Calculated properties

Compound  Space group  System  Method  Remark  top zone-centre optical mode [1/cm]
ScIn2BN4  C2/m  -  DFT-PBEsol  without LO-TO splitting  679
GeSn9  R3m  +1.5% biaxial strain in the (0001) plane  DFT-r2SCAN  without LO-TO splitting  212
Co2WAl  P4/mmm  -  PET-OMAD-S (machine-learned potential)  without LO-TO splitting  352
tetragonal AlFe2Si  P4/mmm  (100)-plane biaxial strain: -2.4%  MACE-MPA-0 (machine-learned potential)  without LO-TO splitting  382
orthorhombic HgBaSe2  Amm2  +2% [100] uniaxial strain, lateral dimensions fixed  DFT-PBEsol  without LO-TO splitting  232
Hf2NbTiN4  Pmm2  -  DFT-PBEsol  without LO-TO splitting  602
InAl3AsSb3  Cm  at 1 GPa  DFT-PBEsol  without LO-TO splitting  353
hexagonal VSe  P63/mmc  under uniaxial strain of +1% in the [0001] direction  DFT-r2SCAN  not the ground state; without LO-TO splitting  249
trigonal Zn5HgMg2Se8  P3m1  under uniaxial strain of -1.5% in the [11-20] direction  DFT-HSE06  without LO-TO splitting  336
orthorhombic Cd3MgTe4  Pmm2  -  DFT-r2SCAN  without LO-TO splitting  252
tetragonal NiVTi2  P4/mmm  -  HISS  without LO-TO splitting  321
cubic GaCuAuMg  F-43m  -  SG4  without LO-TO splitting  269